low-density a-InGaZnO4 (ρ = 5.53 g/cm³), Zn atom (bonded to 4 O; 3.38 Å from the defect) at an O vacancy holding two H (charge +2; as one H on metal and a hydroxyl; the missing O was bonded to 2 In and 1 Zn; nearest metals In at 2.1 Å, In at 2.1 Å, Zn at 2.6 Å, Zn at 3.6 Å and Zn at 3.6 Å) by DFT (r2SCAN) (remark: not checked against measurements; a learned potential made the glass; without the cell's charged background, about 0.2 eV higher per unit of positive charge; with the core hole its sign may differ) => Zn 1s binding energy shift in the initial-state approximation, relative to the Zn mean in the pristine film -0.27 eV, defect-induced initial-state shift in the Zn 1s binding energy of the same atom 0.06 eV